DFT results

crystal; space group; case; theory; remark; result; expt.
Au2In2SeS3; C2; -; DFT-PBEsol; -; E_f -0.31 eV/atom; -
InGa3Al2N6; Cm; +2% uniaxial strain along [100]; DFT-PBEsol; -; volume per atom 11.8 Å3/atom; -
Cr3Si-type triniobium aluminide; -; +1% (110) biaxial strain; revTPSS; -; density of states N(E) averaged over approximately EF ± 0.2 eV 1.378 states/eV per atom; -
cubic PtMg2; Fm-3m; -; DFT-PBEsol; -; B0 75 GPa; -
ThNiSn; F-43m; -; DFT (r2SCAN); -; electron band mass 0.32 mₑ; -
triclinic Mg2Zn2Si4P3N5; P1; uniaxially strained by +2% along [100], zero transverse strain; DFT-PBE; -; "average nearest-neighbor distance 1.955 angstrom; minimum distance from P to its nearest neighbors 2.228 angstrom; first-shell P bond distance (max.) 2.417 angstrom"; -
tetragonal CaMgNb2P4; P4/mmm; -; MACE-MPA-0 (machine-learned potential); -; "isotropic shear modulus μ (Hill approximation) 52.88 GPa; Young's modulus (Voigt–Reuss–Hill average) 132.8 GPa; elastic stiffness constant C11 204.4 GPa; elastic stiffness constant C12 28.40 GPa; elastic stiffness constant C13 25.46 GPa; elastic stiffness constant C33 248.7 GPa"; -
scheelite-type potassium tetraoxoruthenate(VII); -; -; AM05; -; net magnetic moment μ 0.16 Bohr magnetons per atom; -
orthorhombic ordered CsSnCl1.5Br1.5; Pmm2; -; PET-MAD-S 1.6+D3(BJ) (machine-learned potential); -; volume per atom 36.4 Å3/atom; -
orthorhombic ordered Cd0.5Zn0.5S0.5Se0.5; Pmm2; -1.6% (001) biaxial strain; DFT-PBE; -; "first-shell S bond distance (max.) 2.560 angstrom; strain component in the direction normal to (001) 1.965 %"; -
CoAuCuIn; F-43m; -3.6% biaxial strain in the (110) plane; PET-OMat-S (machine-learned potential); -; "energy difference ΔE with respect to the unstrained lattice 31.33 meV atom⁻¹; avg. in-plane stress (+ = tension) -10.03 GPa"; -
monoclinic Ga4Al3As7; Cm; -2.4% (100) biaxial strain; MACE-MPA-0 (machine-learned potential); -; volume per atom 22.8 Å3/atom; -
SrPbZr2O6; Pmm2; +1.6% biaxial strain in the (010) plane, other dimensions held; DFT (r2SCAN); -; calculated band gap 3.78 eV; -
orthorhombic InGa2As3; Imm2; uniaxial strain ε = +3% along [001]; SevenNet-0 (machine-learned potential); -; lowest optical phonon frequency at Γ (imaginary shown as negative) 63.21 1/cm; -
orthorhombic GaB2N3; Cmcm; -; r2SCAN+rVV10; -; "density 3.769 g/cm^3; average nearest-neighbor distance 1.504 angstrom; lattice parameter a 2.670 angstrom; lattice parameter b 14.53 angstrom; c 6.059 angstrom; average distance from the Ga site to its 3 nearest neighbors 1.798 angstrom"; -
orthorhombic MnFe2Pd4Ni5; Pmm2; -; SevenNet-l3i5 (machine-learned potential); -; "isotropic shear modulus μ (Hill approximation) 72.36 GPa; Young's modulus (Voigt–Reuss–Hill average) 192.9 GPa; Poisson's ratio (Voigt–Reuss–Hill average) 0.333; longitudinal wave speed cL in a polycrystal 5.463 km/s; aggregate shear-wave velocity VS 2.734 km/s; Debye temperature ΘD from the average sound velocity 391.8 K"; -
tetragonal MgPb3O4; I4mm; -; rev-vdW-DF2; -; electron band mass 0.49 mₑ; -
tetragonal CdP2 (cadmium diphosphide); I4_122; shear strain of +4.5% between the [110] and [001] directions; DFT-PBEsol; doubtful; reciprocal of the direction-averaged inverse hole effective mass 0.669 mₑ; -
ZnTe; F-43m; -; PBE0@PBE; -; calculated min. direct gap 2.659 eV; band gap 2.28 eV (zincblende, 300 K)
tetragonal Zn7MnAs4; P-42m; at p = 1 GPa; DFT-PBE; -; calculated band gap 0.00 eV; -
orthorhombic B3N2As; Imm2; -; DFT-PBE; -; "lattice parameter a 2.860 angstrom; lattice parameter b 8.619 angstrom; c 4.046 angstrom; density 4.508 g/cm^3; average nearest-neighbor distance 1.668 angstrom"; -
ReGe2; I4/mmm; -; LDA (VWN); -; "density of states N(E) averaged over approximately EF ± 0.2 eV 0.519 states/eV per atom; ⟨vF⟩ 5.841 10⁵ m/s"; -
MgAl2CGe; P3m1; at 6 GPa; DFT-PBE; -; density of states N(E) averaged over approximately EF ± 0.2 eV 0.185 states/eV per atom; -
monoclinic PtNi3SiGe3; Pm; (001) plane strained biaxially by -3%, remaining dimensions unchanged; MACE-MPA-0 (machine-learned potential); -; "energy difference ΔE with respect to the unstrained lattice 29.23 meV atom⁻¹; avg. in-plane stress (+ = tension) -12.07 GPa"; -